r²SCAN+U predicts that monoclinic Mg₂Ta₂VO₈ [C2/c, monoclinic] has a mass-specific isochoric heat capacity at 298 K of 0.408 J/g·K. PBEsol + SOC predicts that hexagonal La₅Sb₃Br [P6₃/mcm, hexagonal] has an electron-phonon resistivity at 300 K of 60.0 μΩ cm.